Calculated properties

crystal  case  theory  remark  switching barrier [meV per formula unit]
wurtzite Al0.75Sc0.25N with Y on 16.7% of the cation sites  (0001) film at -3% biaxial strain, one quasi-random Al28Sc12Y8N48 cell, lowest unconstrained path found for polarization reversal in 48 formula units  r2SCAN+rVV10  not checked against measurements  53.2